Simulation summary

CuFe2Zr2 [C2/c]
functional: r²SCAN
lattice constant a: 8.832 Å
lattice parameter b: 4.938 Å
length of lattice vector c: 7.373 Å
volumetric mass density: 7.707 g cm⁻³
average nearest-neighbor distance: 2.399 Å
cell angle beta (conventional cell): 106.5 degrees

Ni2ScB [P3212]
functional: r²SCAN
lattice constant a: 4.850 Å
length of lattice vector c: 7.089 Å